Within r2SCAN+D3(BJ), Nb<sub>2</sub>PdS<sub>4</sub>Te<sub>2</sub> (C2/m) is found to have an average distance d<sub>avg</sub> from Te to the 3 nearest atoms of 2.762 Å.
Within r2SCAN meta-GGA, K2ScSbTe2S2 (P2/m) is found to have an average distance d<sub>avg</sub> from Te to the 3 nearest atoms of 2.948 Å and an average distance d<sub>avg</sub> from S to the 3 nearest atoms of 2.787 Å.
Within r2SCAN+D3(BJ), SnPt2S2Te4 (C2/m) is found to have an average distance d<sub>avg</sub> from Te to the 3 nearest atoms of 2.711 Å.
Within r2SCAN+D3(BJ), Pt3STeSe4 (P1) is found to have an average distance d<sub>avg</sub> from Te to the 3 nearest atoms of 2.630 Å.
Bi2Sb2S2TeSe3 (Cm) was studied in r2SCAN+D3(BJ), where its average distance d<sub>avg</sub> from Te to the 3 nearest atoms equals 2.971 Å and its average distance d<sub>avg</sub> from Se to the 3 nearest atoms equals 2.878 Å.
ordered Bi<sub>2</sub>Te<sub>0.5</sub>Se<sub>2.5</sub> (Cm) was studied in r2SCAN+D3(BJ), where its average distance d<sub>avg</sub> from Te to the 3 nearest atoms equals 3.021 Å and its average distance d<sub>avg</sub> from Se to the 3 nearest atoms equals 2.943 Å.
Within r2SCAN+rVV10, Mo<sub>2</sub>WSTe<sub>5</sub> (Cm) is found to have an average distance d<sub>avg</sub> from Te to the 3 nearest atoms of 2.718 Å.